Simulation summary

We ran DD-PBE0 on HSE06 geometries on Ir on Si's site in alpha-quartz SiO2 (P3221) (charge +2, spin 1/2, about C2 symmetry, nucleus: O with 1 Si at 1.74 Å and 1 Ir at 1.80 Å, 1.8 Å from the atom with the most spin, mean of 2 alike) and found that its ¹⁷O Fermi contact term is -15.5 MHz, its oxygen-17 anisotropic hyperfine constant b, defined by A∥ = a + 2b is -28.0 MHz, its ¹⁷O NQCC is -9.61 MHz and its spin density integrated over the atom's Voronoi cell is 0.115 electrons.